DFT results

At the DD-RSH-CAM level, a vacancy on the S sublattice (V$_{S}$) in BaGeSiS$_{4}$ (No. 11) (4f site at (0.29, 0.5, 0.59)) (remark: further charges may be stable) shows a (2+/0) charge transition level above the VBM of 1.74 eV, a (2+/0) charge transition level below the CBM of 2.25 eV, a (0/-) charge transition level above the VBM of 3.19 eV, a (0/-) charge transition level below the CBM of 0.81 eV, a (-/2-) charge transition level above the VBM of 3.59 eV and a (-/2-) charge transition level below the CBM of 0.41 eV.